Q: What does HSE06, as a correction to r2SCAN+rVV10 give for the RaHfN₂(001) surface (P4/nmm, tetragonal)?
A: The ionisation energy calculated with HSE06 is 1.83 eV and the electron affinity χ calculated with HSE06 is -0.12 eV.

Task: estimate the r2SCAN+U+rVV10 result for CuAl₂Si₄O₁₂ (C2, monoclinic).
Answer: E_f -2.88 eV/atom